crystal, symmetry, functional, result
Cs2UCl5F, Cm, r²SCAN+U, energy above hull 23 meV/atom; density 3.82 g/cm³
CaLaRhGa, "Amm2, orthorhombic", r2SCAN, volume 25 Å³ per atom
Ca2Pd2Sn, C2/c, r2SCAN, states at the Fermi level per eV per atom of its element (Ca 3d) 0.41; states at the Fermi level per eV per atom of its element (Pd 4d) 0.33; states at the Fermi level per eV per atom of its element (Sn 5s) 0.034; states at the Fermi level per eV per atom of its element (Sn 5p) 1.06
Ba₂CdAl₇, "P4̄m2, tetragonal", r2SCAN, absorption of a small sphere in water (400 to 700 nm) 10 μm²/μm³; absorption of a small sphere in water (700 to 1350 nm) 4.9 μm²/μm³
BaPdSc₂Se₄, "Cmcm, orthorhombic", r2SCAN, volume 24 Å³ per atom
HfRhCuIn, "F4̄3m, cubic", r2SCAN, reflectance (450 nm) 49 %; reflectance (550 nm) 35 %; reflectance (633 nm) 40 %; reflectance (650 nm) 44 %
Ca₂YNbO₆, "P2₁/c, monoclinic", r2SCAN, hole mass (at 9° from the normal to the ab plane) 2.1 m_e; hole mass (along b) 8.0 m_e; hole mass (at 9° from a) 11 m_e
C₂₈H₂₀Cl₆N₄, "P1̄, triclinic", r²SCAN+rVV10, nearest neighbours (C–H) 1.08 Å; nearest neighbours (C–N) 1.28 Å; nearest neighbours (C–C) 1.37 Å; nearest neighbours (C–Cl) 1.77 Å
LaMnAgSi₂, "I4̄m2, tetragonal", r2SCAN, states at the Fermi level per eV per atom of its element (La 5d) 0.53; states at the Fermi level per eV per atom of its element (La 4f) 0.083; states at the Fermi level per eV per atom of its element (Mn 3d) 0.58; states at the Fermi level per eV per atom of its element (Ag 4d) 0.078; states at the Fermi level per eV per atom of its element (Si 3p) 0.22
MnPd₆Au₁₂, "R3̄, rhombohedral", r2SCAN, computed band gap 0.0 eV
Sc₁₂Cu₅In, "Immm, orthorhombic", r2SCAN, permittivity at 633 nm (ε1) -6.0; permittivity at 633 nm (ε2) 15
C₇H₆N₄, "P2₁/c, monoclinic", r²SCAN+rVV10, computed least direct gap 3.41 eV
La₃CoC₄, "C2/m, monoclinic", r2SCAN, interband ε2 (0.5 eV) 44; interband ε2 (0.75 eV) 41; interband ε2 (1 eV) 36; interband ε2 (1.25 eV) 27; interband ε2 (1.5 eV) 20; interband ε2 (2 eV) 13
KSn(SO₄)F, "P1̄, triclinic", r²SCAN+SOC, r2SCAN gap with the coupling 4.22 eV
Sc₃Mg₂Cu₂, "Cmmm, orthorhombic", r2SCAN, shear modulus 21.3 GPa; Young's modulus 57.3 GPa; Poisson ratio 0.34; density 3.69 g/cm³; hydrostatic bulk modulus 59.2 GPa; universal anisotropy index 4.4
La2SeS2, Immm, r²SCAN+rVV10 shifted to the HSE06 gap, refractive index at long wavelengths 2.29; electronic permittivity 5.26; refractive index at 589 nm 2.44; birefringence at long wavelengths 0.100; birefringence at 589 nm 0.132; Abbe number 11